Q: What does r²SCAN give for intermetallic Mn3FeRh4 [Pmmm, orthorhombic]?
A: The main component Vzz of the EFG tensor at Fe is -1.13 ×10²¹ V/m² and the asymmetry parameter η of the Fe EFG tensor is 0.24.

In the lab, CdTe (F-43m) shows an electronic permittivity of 7.13. In the lab, CdTe (zincblende, F-43m) shows a refractive index of 2.75 (at 1400 nm, 300 K).
Q: What does r²SCAN+rVV10 shifted to the HSE06 gap give for CdTe [Pbca]?
A: The refractive index n (λ → ∞) is 2.68, the electronic part of the relative permittivity (εel) is 7.17, the index of refraction at 589 nm is 3.04, the long-wavelength birefringence is 0.040, the birefringence at a wavelength of 589 nm is 0.137 and the photon energy hν at the 1 per micron onset of direct absorption is 1.81 eV.

Q: What does r²SCAN give for intermetallic Sc2Mg2Ti [I4/mmm, tetragonal]?
A: The magnetic moment is 0.00 μB/atom.

Q: What does r²SCAN give for intermetallic Ba2Sr3Mg2 [Cmmm, orthorhombic]?
A: The nearest-neighbour bond length d(Sr–Mg) is 3.61 Å, the nearest-neighbour bond length d(Ba–Mg) is 3.76 Å and the closest Sr–Sr contact distance is 4.23 Å.

Task: estimate the r²SCAN result for intermetallic TiPt5Zn4 [P4/mmm, tetragonal].
Answer: Drude plasma frequency 5.06 eV, rms Fermi velocity ⟨v_F²⟩^(1/2) 6.51 ×10⁵ m/s, figure of merit ρ0λ 13.6 ×10⁻¹⁶ Ω m², minimum plasma energy ħω_p 4.85 eV, largest principal value of ωp 5.17 eV and resistivity–mean free path product along the best axis 12.5 ×10⁻¹⁶ Ω m²

Task: estimate the r²SCAN+rVV10 result for the strontium calcium lanthanum telluride Sr2CaLaTe4 [P2/m, monoclinic].
Answer: average Bader charge of Sr 1.44 e, average Bader charge of Ca 1.46 e, average Bader charge of La 1.61 e and average Bader charge of Te -1.49 e

Q: What does r²SCAN give for B2InNb4S [P-6m2, hexagonal]?
A: The nearest-neighbour bond length d(Nb–B) is 2.23 Å, the nearest-neighbour bond length d(Nb–S) is 2.56 Å and the nearest-neighbour bond length d(Nb–In) is 3.05 Å.

Q: What does r²SCAN+SOC give for Fe2IrSi [P4mm]?
A: The magnetocrystalline anisotropy constant is 2.14 MJ/m³, the magnetic anisotropy energy (MAE) is 0.32 meV per magnetic atom, the μ₀H_a is 4.4 T, the dimensionless magnetic hardness (κ) is 1.35, the theoretical maximum energy product is 294 kJ/m³ and the total spin magnetisation (μ₀M_spin) is 1.22 T.

Q: What does r²SCAN give for the radium palladium oxide Ra2PdO4 [I4/mmm, tetragonal]?
A: The width of the energy range where the principal components of Re ε differ in sign is 0.62 eV and the average imaginary part of the interband relative permittivity (800–2500 nm) is 2.8.

Task: estimate the r²SCAN result for ordered Mg1.5Zn3.5Au [R-3m, rhombohedral].
Answer: imaginary part of the dielectric constant due to interband transitions at 3 eV 11 and imaginary part of the dielectric constant due to interband transitions at 5 eV 2.8

Q: What does r²SCAN+U give for CeAc2CoO6 [P21/c]?
A: The heat of formation is -3.17 eV atom⁻¹.

Q: What does HSE give for FeMgO14P4V [P1, triclinic]?
A: The computed band gap Eg is 2.44 eV.

Task: estimate the r²SCAN result for PS3Sc6Se2 [C2/m, monoclinic].
Answer: width of the energy range where the principal components of Re ε differ in sign 0.00 eV and average imaginary part of the interband relative permittivity (800–2500 nm) 28

Task: estimate the r²SCAN result for Y2IrPdC [P4/mmm].
Answer: C_abs/V of a small sphere in water (400–700 nm) 21 μm²/μm³ and C_abs/V of a small sphere in water (700–1350 nm) 8.4 μm²/μm³

Task: estimate the r²SCAN result for the calcium iridium germanide CaIrGe [P2_1/c, monoclinic].
Answer: imaginary part of the dielectric constant due to interband transitions at 0.5 eV 44, imaginary part of the dielectric constant due to interband transitions at 0.75 eV 39, imaginary part of the dielectric constant due to interband transitions at 1 eV 31, imaginary part of the dielectric constant due to interband transitions at 1.25 eV 21, imaginary part of the dielectric constant due to interband transitions at 1.5 eV 17 and imaginary part of the dielectric constant due to interband transitions at 2 eV 14

Task: estimate the r²SCAN result for the strontium gallium aluminum germanide Sr2Ga3Al4Ge [P-4m2, tetragonal].
Answer: Sr 4d PDOS at EF (states/eV/Sr atom) 0.14, Ga 4s PDOS at EF (states/eV/Ga atom) 0.035, Ga 4p PDOS at EF (states/eV/Ga atom) 0.21, Al 3p PDOS at EF (states/eV/Al atom) 0.12, Ge 4s PDOS at EF (states/eV/Ge atom) 0.073 and Ge 4p PDOS at EF (states/eV/Ge atom) 0.20

Q: What does HSE give for quadruple perovskite CeCu3Mn4O12?
A: The computed band gap Eg is 0.00 eV.

Task: estimate the r²SCAN result for the palladium platinum boride PdPtB [Pmn2_1, orthorhombic].
Answer: Fermi-level density of states 0.22 per eV per atom

Task: estimate the HSE result for the lithium actinium vanadium nitride LiAcVN3 [Cmcm, orthorhombic].
Answer: computed band gap Eg 1.43 eV

Task: estimate the r²SCAN+rVV10 result for GeLa8Se7 [Fm-3m, cubic].
Answer: Drude plasma frequency 4.04 eV, rms Fermi velocity ⟨v_F²⟩^(1/2) 6.04 ×10⁵ m/s and figure of merit ρ0λ 19.1 ×10⁻¹⁶ Ω m²

Task: estimate the r²SCAN result for intermetallic Zr6Ru5Ir [Immm, orthorhombic].
Answer: imaginary part of the dielectric constant due to interband transitions at 3 eV 19 and imaginary part of the dielectric constant due to interband transitions at 5 eV 14

Task: estimate the r²SCAN+rVV10 shifted to the HSE06 gap result for C10H14LiN5O3 [P-1, triclinic].
Answer: refractive index at 589 nm at 65° to the c axis 1.48, refractive index n at 22° from [010] (λ = 589 nm) 1.67 and n(589 nm) at 25° from the a axis 1.73

Q: What does r²SCAN give for La14MgAl [P4/mmm]?
A: The unsigned quadrupole coupling constant (QCC) of Al is 0.840 MHz and the highest-frequency Al NQR line is 0.252 MHz.

Q: What does r²SCAN+rVV10 give for C4H9NO2 [C2/c]?
A: The effective mass of electrons is 7.10 mₑ.